## AlI2 adsorbed on the Mo(111) surface
rev-vdW-DF2 results
nearest surface Mo distance from adsorbate Al: 2.65 angstrom
nearest surface Mo distance from adsorbate I: 2.76 angstrom
length of the longest Al-I bond within the adsorbed species: 2.88 angstrom

## clean (0001)-oriented α-Al2O3 surface, O atom (bonded to C and Si; one of 3 alike) of intact adsorbed Si(OEt)4, θ = 0.73 nm⁻²
r2SCAN+rVV10 results
O–C bond length: 1.44 angstrom
O–Si bond length: 1.61 angstrom
vertical distance above the highest heavy atom of the adsorbate-free surface: 3.0 angstrom

## the gas-phase reaction H2O + SiH(NH2)3 → H2 + Si(OH)(NH2)3, second reactant: a molecular model of a hydride on nitride; surface modeled: silicon nitride
transition-state theory with Eckart tunneling on ωB97M-V//ωB97X-D3(BJ) results
remark: not checked against measurements
log10 of the high-pressure-limit rate constant (cm³ molecule⁻¹ s⁻¹) at 100 °C: -30.7
log10 of the high-pressure-limit rate constant (cm³ molecule⁻¹ s⁻¹) at 200 °C: -27.2
log10 of the high-pressure-limit rate constant (cm³ molecule⁻¹ s⁻¹) at 300 °C: -24.9
log10 of the high-pressure-limit rate constant (cm³ molecule⁻¹ s⁻¹) at 400 °C: -23.2

## CH2C(O)CHC(CH2)O adsorbed on Ru(0001) precovered with 3.9 O per nm², 1.02 nm² cell
rev-vdW-DF2 results
net Bader charge of the adsorbate: -0.99 e
ΔΦ (after minus before adsorption): -0.23 eV
harmonic ν_max of the adsorbate: 3105 cm⁻¹

## diamond(111), with one H on each top C atom, recoil ejection of CH from the surface, CH with 3 C-C bonds to the surface given 15.74 eV of translational energy straight out along the normal, its C starting 1.10 Å under the highest atom, single run in a 0.88 nm² cell at 0 K
r2SCAN molecular dynamics results
normal kinetic energy of CH at 3.66 fs: 12.01 eV
normal kinetic energy of CH at 8.2 fs: 5.7 eV
normal kinetic energy of CH at 15.63 fs: 1.7 eV
normal kinetic energy of CH at 26.13 fs: 1.16 eV
normal kinetic energy of CH at 38.13 fs: 1.34 eV
normal kinetic energy of CH at 50.13 fs: 1.32 eV

## a-InGaZnO4 model prepared by cooling at 3 K/ps, O atom (bonded to 1 In and 2 Zn; 1.68 Å from the defect) at interstitial H (charge +1; as a hydroxyl; nearest metals Zn at 2.4 Å, Zn at 2.4 Å, In at 2.6 Å, Zn at 2.7 Å and In at 2.9 Å)
LAK on r2SCAN geometries results
remark: such values missed their lab check; a learned potential made the glass
¹⁷O quadrupole coupling C_Q (eQV_zz/h): -3.33 MHz

## amorphous form of In2O3, O atom (bonded to 3 In; 2.75 Å from the defect) at interstitial H (charge +1; as a hydroxyl; nearest metals In at 2.7 Å, In at 2.7 Å, In at 2.7 Å, In at 2.8 Å and In at 2.9 Å)
HSE06 on r2SCAN geometries results
remark: such values missed their lab check; a learned potential made the glass
¹⁷O quadrupole coupling C_Q (eQV_zz/h): 2.49 MHz

## 4H-silicon carbide, defect pair of B on the C site and a H interstitial defect (B_C–H_i), 4H polytype, charge 0, Cs symmetry, local vibrational mode: the highest of 2, mainly a stretch of B-H
r2SCAN results
single-mode anharmonic fundamental ν01: 2483 cm⁻¹
first overtone ν02 (anharmonic): 4869 cm⁻¹
anharmonic fundamental wavenumber with deuterium substituted for hydrogen: 1848 cm⁻¹
anharmonic H/D frequency ratio: 1.344
relative anharmonic shift from the harmonic wavenumber: -3.8 %